DFT results

gaseous AlH2(CH3O) by PBE0-D3(BJ) -> aluminum-oxygen bond length (central atom to ligand atom) 1.687 angstrom, aluminum-hydrogen bond length (central atom to ligand atom) 1.575 angstrom, Knizia IAO charge on the central Al atom 0.98 e, Bader charge of the central Al atom 2.31 e
H-terminated Si(110) (one H per surface Si atom), etch step (*Si)SiF3 + HF(g) + HF(g) → *SiH + HF(g) + SiF4(g) (HF breaking the last Si-Si back bond, with a second HF as the proton's relay; once the site has reacted with 2 HF), periodic slab with a lateral area of 1.25 nm² by HSE06-D3(BJ)//r2SCAN+rVV10 (remark: not checked against measurements; may include the relief of strain in an etched pit) -> ΔE$_{rxn}$ with reactants and products at infinite separation -2.38 eV, energy of the adsorbed products relative to the separated reactants -2.83 eV, combined desorption energy of the two volatile products 0.45 eV